crystal; space group; functional; result
Ca3GaAs3; Pnma; r2SCAN meta-GGA; "n-type DOS effective mass 0.79 mₑ; conduction-band effective DOS at 300 K 1.7e+19 cm^-3; energy separation between the two lowest conduction bands 0.00 eV; hole effective mass m_h* 0.42 mₑ; density-of-states mass m_d* for holes 0.55 mₑ; N_v at 300 K 1e+19 cm^-3"
Au2SiTe3; Cc; r2SCAN+rVV10; "V_zz(Si) -1.65 ×10²¹ V/m²; EFG asymmetry (Si) 0.85"
IrH2Br6; C2/c; r2SCAN+rVV10; atomic volume 25.4 Å^3/atom
In(TeO3)Br; P2_1/c; HSE06 hybrid DFT; theoretical E_g 4.19 eV